First-principles data

1. MgHg$_2$ZnTe$_4$ (space group P$\bar{4}$m2, tetragonal): HSE06 ΔE$_f$ -0.54 eV per atom
2. Cd$_2$HgZnS$_3$Se (space group Pm, monoclinic): LDA ΔE$_f$ -0.58 eV per atom
3. CsZnSb (space group F$\bar{4}$3m, cubic): HSE06 ΔE$_f$ 0.07 eV per atom
4. ScCo$_2$Ag (space group P4/mmm, tetragonal): r2SCAN ΔE$_f$ 0.04 eV per atom
5. CaMg3As2N6 (space group P1): PBEsol+D3(BJ) (remark: doubtful: it includes the strain energy of another functional's geometry) ΔE$_f$ -0.65 eV per atom
6. Mg3Se2Te (space group Imm2): HSE06 ΔE$_f$ -1.28 eV per atom
7. RaCaSe2 (space group R-3m): optB88-vdW ΔE$_f$ -2.05 eV per atom
8. HgP$_2$ (space group I4$_1$22, tetragonal): PET-OMAD-S (machine-learned potential) ΔE$_f$ 0.02 eV per atom
9. TiPtNi$_2$ (space group P4/mmm, tetragonal): LDA ΔE$_f$ -0.69 eV per atom
10. SnSiGe2 (space group P3m1): PBEsol ΔE$_f$ 0.08 eV per atom
11. MgCa$_2$S$_3$ (space group Immm, orthorhombic): LDA ΔE$_f$ -2.06 eV per atom
12. Sr$_2$Sn (space group Fm$\bar{3}$m, cubic): WC ΔE$_f$ -0.62 eV per atom
13. TiRu2RhAl2 (space group P4mm): revTPSS ΔE$_f$ -0.83 eV per atom
14. TiNi$_2$Al (space group P6$_3$/mmc, hexagonal): LDA (remark: doubtful: it includes the strain energy of another functional's geometry) ΔE$_f$ -0.59 eV per atom
15. ordered Hf$_{0.5}$Zr$_{0.5}$Pd$_2$ (space group F$\bar{4}$3m, cubic): PBEsol ΔE$_f$ -0.52 eV per atom
16. Ti$_2$W$_2$C$_3$ (space group C2/m, monoclinic): OFR2 (remark: doubtful: it includes the strain energy of another functional's geometry) ΔE$_f$ -0.63 eV per atom
17. Cu$_2$In$_2$SSe$_3$ (space group C2, monoclinic): r2SCAN ΔE$_f$ -0.58 eV per atom
18. SnPb2ZnSeTe3 (space group Pm): LDA ΔE$_f$ -0.30 eV per atom
19. Na$_2$HfSO$_6$ (space group R$\bar{3}$, rhombohedral): r2SCAN ΔE$_f$ -2.04 eV per atom
20. Bi2 K3 Li2 Rb1 (space group Pm, monoclinic): r2SCAN ΔE$_f$ -0.55 eV per atom
21. RhCu$_2$ (space group Immm, orthorhombic): r2SCAN ΔE$_f$ 0.09 eV per atom
22. InAg$_2$Bi (space group Pmmn, orthorhombic): PBEsol ΔE$_f$ 0.05 eV per atom
23. TlAlNAs (space group R3m, rhombohedral): PET-OMat-S (machine-learned potential) ΔE$_f$ 0.00 eV per atom
24. MgY$_2$Ag (space group P4mm, tetragonal): AM05 ΔE$_f$ -0.12 eV per atom
25. TiTeS (space group Cm): HSE06+D3(BJ) ΔE$_f$ -1.08 eV per atom
26. ScInZr4N6 (space group C2/m): GAM ΔE$_f$ -0.76 eV per atom
27. Pd$_3$Si$_2$ (space group R$\bar{3}$m, rhombohedral): PBEsol ΔE$_f$ -0.46 eV per atom
28. Ra$_2$Be$_4$As$_3$P (space group Amm2, orthorhombic): PBEsol ΔE$_f$ -0.61 eV per atom
29. ScNbS$_4$ (space group P2/c, monoclinic): r2SCAN+SOC ΔE$_f$ -1.40 eV per atom
30. Pb$_2$SiGe$_2$ (space group Cm, monoclinic): HSE06 ΔE$_f$ 0.27 eV per atom
31. In$_2$AlGaN$_3$Sb (space group Pm, monoclinic): PBEsol ΔE$_f$ -0.10 eV per atom
32. MgZnCd$_2$Te$_3$Se (space group Cm, monoclinic): PBEsol+D3(BJ) (remark: doubtful: it includes the strain energy of another functional's geometry) ΔE$_f$ -0.44 eV per atom